formula	symmetry	theory	result
Sr2PbPuO6	P21/c	DFT (r2SCAN)	me* (DOS) 10 m_0; Nc at 300 K 8.5e+20 cm^-3; spacing of the two lowest conduction bands in the spin channel of the CBM 0.00 eV; effective mass of a hole (m*h) 13 m_0; DOS effective mass m*_DOS (holes) 9.5 m_0; effective density of states for holes at T = 300 K 7.3e+20 cm^-3
orthorhombic KLiPuS3	No. 63	DFT (r2SCAN)	me* (DOS) 9.1 m_0; Nc at 300 K 6.9e+20 cm^-3; spacing of the two lowest conduction bands in the spin channel of the CBM 0.00 eV; ΔE from CBM to opposite-spin CBM 1.17 eV; effective mass of a hole (m*h) 1.6 m_0; DOS effective mass m*_DOS (holes) 3.0 m_0
monoclinic cesium cadmium orthophosphate (CsCdPO4)	No. 4	DFT (r2SCAN)	me* (DOS) 0.50 m_0; Nc at 300 K 8.9e+18 cm^-3; energy separation to the next conduction band 1.25 eV; effective mass of a hole (m*h) 5.5 m_0; DOS effective mass m*_DOS (holes) 6.7 m_0; effective density of states for holes at T = 300 K 4.4e+20 cm^-3
Cs4Y3NpS8	R-3m	r2SCAN+rVV10	me* (DOS) 0.86 m_0; Nc at 300 K 2e+19 cm^-3; spacing of the two lowest conduction bands in the spin channel of the CBM 0.02 eV; effective mass of a hole (m*h) 2.2 m_0; DOS effective mass m*_DOS (holes) 3.8 m_0; effective density of states for holes at T = 300 K 1.8e+20 cm^-3
CsGaUBr6	P-31c	r2SCAN+U	me* (DOS) 17 m_0; Nc at 300 K 1.7e+21 cm^-3; spacing of the two lowest conduction bands in the spin channel of the CBM 0.00 eV; ΔE from CBM to opposite-spin CBM 0.98 eV; effective mass of a hole (m*h) 4.8 m_0; DOS effective mass m*_DOS (holes) 3.3 m_0
triclinic C9H14CuF3O3S	No. 2	r2SCAN+rVV10	me* (DOS) 7.1 m_0; Nc at 300 K 4.8e+20 cm^-3; energy separation to the next conduction band 0.03 eV; DOS effective mass m*_DOS (holes) 24 m_0; effective density of states for holes at T = 300 K 2.9e+21 cm^-3; E(VB) − E(VB−1) 0.00 eV
Nb2RhIrSn2	Pm	DFT (r2SCAN)	me* (DOS) 0.63 m_0; Nc at 300 K 1.3e+19 cm^-3; energy separation to the next conduction band 0.00 eV; effective mass of a hole (m*h) 0.57 m_0; DOS effective mass m*_DOS (holes) 0.91 m_0; effective density of states for holes at T = 300 K 2.2e+19 cm^-3
monoclinic CrK3Pu2Te6	No. 12	r2SCAN+rVV10	me* (DOS) 5.0 m_0; Nc at 300 K 2.8e+20 cm^-3; spacing of the two lowest conduction bands in the spin channel of the CBM 0.00 eV; ΔE from CBM to opposite-spin CBM 1.19 eV; effective mass of a hole (m*h) 0.39 m_0; DOS effective mass m*_DOS (holes) 0.37 m_0